First-principles data

DFT-PBEsol gives Be$_{2}$Al$_{3}$GaO$_{8}$ (space group Pm) an average electron effective mass of 0.43 m_e. DFT-r2SCAN gives Cd$_{4}$HgTe$_{3}$Se$_{2}$ (space group Imm2) an average electron effective mass of 0.06 m_e.